Compound, Symmetry, Theory, Result
MgIn6Sn5, Cmmm, r2SCAN, indium 5s occupation number per atom 1.4; occupied In 5s band center relative to the Fermi level -4.58 eV; indium 5p occupation number per atom 1.8; occupied In 5p band center relative to the Fermi level -3.85 eV; tin 5s occupation number per atom 1.6; occupied Sn 5s band center relative to the Fermi level -6.48 eV
NiP2TeO9, Pnma, r2SCAN+U, ΔE to next VB (same spin) 0.00 eV
K3NaV2O7, C2/m, r2SCAN, average Bader volume of K 19.1 Å3; average Bader volume of Na 9.0 Å3; average Bader volume of V 7.6 Å3; average Bader volume of O 18.2 Å3
Ba2MgIn2P4 (barium magnesium indium phosphide), C2/m, r2SCAN, "E_g (r2SCAN, no SOC) 0.71 eV"
BaRhAs2 (barium rhodium arsenide), Fmm2, r2SCAN, worst-axis ρ_0λ 159 ×10⁻¹⁶ Ω m²
LaPtSn3, Cmmm, r2SCAN, "L* (CIELAB colour) 78; CIELAB a* (+ red, − green) 0.00; b* 3; colour coordinate C* (CIELAB) 3"
Ta-Rh-Ir compound TaRh6Ir, P4/mmm, r2SCAN, formation energy from the elements -0.27 eV per atom
La3Al4Si4 (lanthanum aluminum silicide), Immm, r2SCAN, reflectance at 450 nm 49 %; reflectance at 550 nm 51 %; reflectance at 633 nm 57 %; reflectance at 650 nm 59 %
Y-Sc-Zn compound YScZn10, Pmmm, r2SCAN, 400–700 nm absorption cross section per volume of a sphere in water in the small-particle limit 12 μm²/μm³; 700–1350 nm absorption cross section per volume of a sphere in water in the small-particle limit 6.1 μm²/μm³
Ni-Zn-Ga compound Ni2ZnGa, P4/mmm, r2SCAN, average QTAIM charge of Ni -0.29 e; average QTAIM charge of Zn 0.28 e; average QTAIM charge of Ga 0.30 e
Y7FeI12 (yttrium iron iodide), R-3, HSE06, calculated VBM–CBM gap 0.44 eV
Sc-Zr-Fe-Bi compound Sc3Zr3FeBi2, P-62m, r2SCAN, saturation magnetization 0.17 T; P(E_F) 26 %